DFT results

Calculations on a (11-20)-oriented AuSb surface [#166] (4.1 Å film) with PBEsol yield a density of states within about 0.2 eV of the Fermi level of 0.304 states/eV per atom.
With r2SCAN+rVV10, we obtain for the (10-10) surface plane of Mg<sub>2</sub>Si (dimagnesium silicide) [#189] (6.1 Å film) (remark: doubtful) a density of states within about 0.2 eV of the Fermi level of 0.542 states/eV per atom.
With r2SCAN, we obtain for VMnInF<sub>6</sub> [#149] a volume of 16.6 Å³ per atom.
Calculations on Pt<sub>3</sub>RhV<sub>2</sub> [#25] with PET-OMat-S (machine-learned potential) yield a shear modulus (Hill average) of 100.1 GPa, a Young's modulus (Hill average) of 262.1 GPa, a Poisson's ratio (Hill average) of 0.310, a longitudinal speed of sound in a polycrystal of 4.904 km/s, a transverse speed of sound in a polycrystal of 2.574 km/s and an elastic Debye temperature of 351.6 K.
With HSEsol, we obtain for the (11-20) surface of YZrB4 [P6/mmm] (9.6 Å film) (remark: doubtful: it includes the strain energy of another functional's geometry) a surface energy of 3.25 J/m².
With LDA, we obtain for a (110)-oriented CoRhMnTi surface [#216] (8.4 Å film) a density of states within about 0.2 eV of the Fermi level of 0.733 states/eV per atom, a spin polarisation near the Fermi level of -0.87 % and a largest spin moment on one atom of 3.401 μB.
Calculations on the (11-20) surface of GaAlBi2 [R3m] (6.7 Å film) with HSE06 (remark: doubtful) yield an electron affinity of 4.31 eV.
With PBEsol, we obtain for InCoIrHf [#216] a density of states within about 0.4 eV of the Fermi level of 0.473 states/eV per atom, a spin polarisation near the Fermi level of 23.21 % and a largest spin moment on one atom of 0.979 μB.
With r2SCAN, we obtain for a (100)-oriented InCu<sub>3</sub> surface [#139] (7.6 Å film) a density of states within about 0.2 eV of the Fermi level of 0.345 states/eV per atom.
With HSE06, we obtain for Ta2RuNiSn2 [I-42d] a calculated band gap of 0.64 eV.
With PBEsol, we obtain for a Ru atom occupying a W lattice site (Ru<sub>W</sub>) in scheelite-type barium tungsten oxide (1 in 4) a net spin moment of the cell of 2 μB and a largest spin moment on one atom of 0.863 μB.
Calculations on a N atom occupying a S lattice site (N<sub>S</sub>) (next to 2 Hg and 4 Mg) in HgMg<sub>3</sub>S<sub>4</sub> [#65] (1 in 16) with r2SCAN (remark: doubtful) yield a substitution energy of 3.52 eV.
Calculations on a neutral Mg vacancy (V<sub>Mg</sub>) (site 1 of 2) in CuIrMg<sub>2</sub>O<sub>6</sub> [#146] (40-atom cell, from the pure elements) with PET-OMat-S (machine-learned potential) yield a defect formation energy of 6.42 eV.
Calculations on a (110)-oriented VLiSi<sub>2</sub>O<sub>6</sub> surface [#15] (12.5 Å film) with r2SCAN+D3(BJ) yield a largest spin moment on one atom of 1.604 μB.
Calculations on a Si atom occupying a P lattice site (Si<sub>P</sub>) in AuCaP [#194] (1 in 8) with r2SCAN yield a calculated gap between filled and empty levels of 0.000 eV.
Calculations on the (100) surface of Ga5N2P2As [Imm2] (5.5 Å film) with GAM yield an ionization potential of 4.68 eV.
Calculations on a (010)-oriented AuAgS<sub>2</sub> surface [#12] (7.2 Å film) with LDA yield a density of states within about 0.2 eV of the Fermi level of 0.464 states/eV per atom.
Calculations on the (100) surface of NaBeP [P4/nmm] (13.1 Å film) with PET-OMat-S (machine-learned potential) yield a surface energy of 0.54 J/m².
Calculations on a (100)-oriented ZnHgMg<sub>2</sub>S<sub>4</sub> surface [#121] (14.2 Å film) with PET-OMat-S+D3(BJ) (machine-learned potential) yield a surface energy of 1.07 J/m².
Calculations on a (110)-oriented Cr<sub>3</sub>Si<sub>4</sub> surface [#139] (4.3 Å film) with PBEsol yield a surface energy of 2.01 J/m².
Calculations on a Br atom occupying a Te lattice site (Br<sub>Te</sub>) (3-fold site) in Chevrel-phase Mo<sub>3</sub>Te<sub>4</sub> (1 in 16) with WC (remark: doubtful: it includes the strain energy of another functional's geometry) yield a substitution energy of -0.74 eV.
With SevenNet-l3i5 (machine-learned potential), we obtain for a neutral Ni vacancy (V<sub>Ni</sub>) (12-fold site) in Cu<sub>2</sub>Ni<sub>7</sub> [#189] (27-atom cell, Cu-rich) a defect formation energy of 1.17 eV.
With HSE06, we obtain for a (001)-oriented Pd<sub>2</sub>RhV<sub>2</sub> surface [#139] (9.4 Å film) a work function of 4.35 eV.
Calculations on an Y atom occupying a Ca lattice site (Y<sub>Ca</sub>) (7-fold site) in CaGe<sub>2</sub> (calcium digermanide) [#164] (1 in 12) with PET-OMat-S (machine-learned potential) yield a substitution energy of 0.00 eV.